formula & case & theory & remark & result \\
\hline
the gas-phase dissociative electron attachment e⁻ + Zn(NHMe)2 → Zn(NHMe)⁻ + NHMe & - & ωB97M-V//ωB97X-D3(BJ) & not checked against measurements & thermochemical threshold energy at 0 K 2.00 eV \\
amorphous InGaZnO4 of low density (4.75 g/cm³) & Zn atom (bonded to 4 O; 1.97 Å from the defect) at an O vacancy (charge +2; the missing O was bonded to 1 In, 1 Ga and 1 Zn; nearest metals Zn at 2.0 Å, In at 2.3 Å, Ga at 2.9 Å, Zn at 3.2 Å and Ga at 3.3 Å) & r2SCAN & not checked against measurements; a learned potential made the glass; without the cell's charged background, about 0.2 eV higher per unit of positive charge; with the core hole its sign may differ & initial-state Zn 1s binding-energy shift (relative to its element's mean in the defect-free film) 0.39 eV; initial-state Zn 1s binding-energy shift (relative to the same atom without the defect) 0.17 eV \\
a-Si3N4 slab terminated by NH2 (4.3 nm⁻²) and NH (4.3 nm⁻²) & reaction N-[C3H7Cl2Si]* + HfCl4 → N-HfCl3* + [C3H7Cl2Si]Cl at a full inhibitor layer of trichloro(propyl)silane (bound by Si(nPr)Cl3 + H* → SiC3H7Cl2* + HCl; 2.6 per nm²), surface cell area 1.16 nm² & ωB97M-V//r2SCAN+rVV10 & not checked against measurements; a higher saddle may lie on the way; its edge-sharing tetrahedra may be unusually reactive; one patch of a glass that a learned potential made; the slab has a lower form & transition-state energy (relative to the separated reactants) 2.14 eV; activation barrier (from the adsorbed state) 2.92 eV \\
V_O near the a-HfO2/a-InGaZnO4 interface & at a depth of 5.2 Å in amorphous InGaZnO4 from interface 2, with 1 Ga and 2 In nearest neighbors & TASK & one site in one model; a metastable level in HSE06; the glass itself may hold the carrier; includes a wider rearrangement of the stack; not converged with the cell's size; the same calculation in HSE06 missed its lab check & transition level above valence band of amorphous InGaZnO4 (+1/0) 0.94 eV \\